Calculated properties

Crystal & Symmetry & Case & Theory & Remark & Result \\
\hline
amorphous oxide with a metal composition of In:Ga:Zn = 4:1:1 & - & In atom (bonded to 6 O; 3.32 Å from the defect) at an O vacancy with one H 4.1 Å away (charge -1; as H on metal; the missing O was bonded to 3 In and 1 Ga; the metals nearest to the vacant site are In at 1.6 Å, In at 1.7 Å, In at 2.5 Å, In at 3.3 Å and In at 3.4 Å) & r²SCAN & not checked against measurements; a learned potential made the glass; it may ionize in a larger cell; metals trap two of the electrons, and in HSE06 such forms are almost never as stable as charge +1; without the cell's charged background, about 0.2 eV higher per unit of positive charge; with the core hole its sign may differ & In 1s binding energy shift without final-state effects, relative to the In average in the defect-free film 0.03 eV; defect-induced initial-state shift in the In 1s binding energy of the same atom -0.09 eV \\
clean GaAs(110) surface & - & C atom (bonded to 3 H and C; 2.9 Å above the adsorbate-free surface's top heavy atom; one of 2 alike) of intact adsorbed AlEt3, coverage 0.74 per nm² & r2SCAN on r2SCAN+rVV10 geometries & partly dissociated, with a bond stretched by over 18% & C Bader charge (ground state) 0.09 e; QTAIM charge of C in the presence of the core hole, including the hole's charge -1.06 e; increase in the adsorbate's Bader electron population with the core hole (an overestimate of the charge transfer) 0.14; range of initial-state C 1s core-level shifts among like atoms (max − min) 0.11 eV \\
Si–N bond cleavage in Si(NHSiH₃)₂(NH₂)-NH₂ (a silicon nitride cluster model) by OH⁻ with N(CH₃)₄⁺ in aqueous solution & - & 3 further explicit waters, etchant at 1 mol/L, its parts already together, associative path & r2SCAN-D4/SMD//B3LYP-D4 & this method missed its lab check; ωB97M-V's Si-N barriers are far below those from measured etch rates & Gibbs free energy of activation ΔG‡ at 25 °C for the greatest climb from the reactants or any previously reached minimum 50.9 kJ/mol; per-bond log10 TST rate (rate in s⁻¹) for 1 M preassociated etchant at T = 25 °C 3.9 \\
wurtzite Al₀.₈₆Sc₀.₁₄N(0001) capacitor with N-terminated MoN(0001) electrodes under short-circuit boundary conditions & - & 8 cation planes thick, ordered alloy with zigzag chains of the rarer cation, NiAs-type MoN strained to fit the film, abrupt single-domain model, at the interface that the polarization points toward & r2SCAN+rVV10 & not checked against measurements; an electrode reconstructed & 2D density of Al(film)···N(electrode) close contacts 9.9 per nm²; shortest Al(film)–N(electrode) distance 1.96 Å; ⟨d⟩ of Al(film)–N(electrode) contacts 2.02 Å; 2D density of Sc(film)···N(electrode) close contacts 4.9 per nm²; shortest Sc(film)–N(electrode) distance 2.29 Å; ⟨d⟩ of Sc(film)–N(electrode) contacts 2.29 Å \\
BN & F-43m & Cu on B's site, net spin 3 μB at charge +1 and 2 μB at charge 0 & r²SCAN & such energies were too low in their lab check & vertical emission energy for radiative capture of an electron by the defect in charge state +1 4.19 eV; vertical defect-to-conduction-band transition energy, initial charge 0 4.90 eV; vertical emission energy for radiative hole capture at charge state 0 0.10 eV; vertical absorption energy for exciting a valence band electron to the defect at charge +1 0.81 eV \\
hafnium zirconate (HfZrO₄) & Pc, no. 7 & aluminum–yttrium defect pair (Al(Zr)–Y(Hf)), an ordered alloy, in its lowest form at each charge & DD-r2SCAN & its two charges lie on unlike sites or axes; not checked against measurements & charge-state transition level (0/2-) referenced to the VBM 1.74 eV; pressure derivative of the (0/-2) level position above the valence-band maximum -6 meV/GPa; pressure derivative of the (0/-2) level depth below the conduction-band minimum 19 meV/GPa \\
bilayer of a-SiO₂ on top of a-InGaZnO₄ & - & added O atom (bonded to 1 O at 1.45 Å, 1 Ga at 1.87 Å and 1 Zn at 2.00 Å; 1.7 Å into the amorphous InGaZnO4 from the interface) at interstitial O (charge 0; 1.7 Å into the amorphous InGaZnO4 from the interface) in a stack & PBEsol ΔSCF on HSE06 geometries & atoms' shifts narrowly missed their lab check; one small model of the interface; a final state kept from drawing electrons into an empty level & ΔBE(O 1s) vs. the interior mean of defect-free amorphous InGaZnO₄ 2.04 eV; oxygen 1s chemical shift excluding final-state screening, referred to the average photoemission line inside the amorphous InGaZnO₄ film without the defect 1.46 eV; O 1s CLS, screening part (ref. mean line inside defect-free a-InGaZnO₄) 0.58 eV \\
2H-aluminium nitride & - & beryllium–hafnium defect pair (Be(Al)–Hf(Al)), charge 0, atom: Hf with 5 N at 2.00 to 2.77 Å, part of the defect & r²SCAN & - & net Bader charge on Hf in the ground state 2.24 e \\
adsorbate-free wurtzite-type ZnO(101̄0) & - & Si atom (in H2ISi; bonded to 2 H and I, and to O of the surface) of reacted SiH2I2 (split into H2ISi (on O and Zn) and I (on Zn)), coverage 0.75 per nm² & HSE06 ΔSCF on r2SCAN+rVV10 geometries & not checked against measurements; other products may be lower & Si 2p3/2 core-electron binding energy shift (ΔCEBE) from Si attached to 2 H and 2 I in an isolated SiH₂I₂ molecule -0.94 eV \\
elemental silicon (Si) & Fd3̄m, no. 227 & 90° Shockley partial dislocation with an Pd interstitial, Burgers vector 1/6⟨112⟩, line along ⟨110⟩, glide plane (111), core structure: glide set, with the single-period reconstruction, one defect per 15.4 Å of line & dielectric-dependent r2SCAN hybrid on r2SCAN geometries & the same calculation in r2SCAN missed its lab check; the clean core has a lower form, which was corrected for & defect–dislocation interaction energy at defect charge q = 0, with attraction counted as positive 0.86 eV \\
amorphous SiO2 with 4.1 OH per nm² & - & reaction O-H* + O-P(NMe2)2* → (O)2P(NMe2)* + HNMe2 (later ligand exchange; following O-H* + P(NMe2)3 → O-P(NMe2)2* + HNMe2; the grafted P is bonded to one O of the surface), 1.45 nm² cell & r2SCAN+rVV10 & one patch of a glass that a learned potential made & newly formed P–O bond distance in the final state 1.69 Å \\
a shorted capacitor of polar (Pca21) Hf0.5Zr0.5O2 (001) between W(110) electrodes & - & 8 cation planes thick, ordered alloy, bcc W strained to fit the film, abrupt single-domain model, polarization counted from cubic fluorite, with 1/6 O added for each outermost cation at its top interface, at the top electrode & RPBE on r2SCAN+rVV10 geometries & the same calculation in r2SCAN+rVV10 missed its lab check; includes any change in the interface's bonding & ΔΦ_B for electrons (P away from electrode − P toward electrode) -0.43 eV \\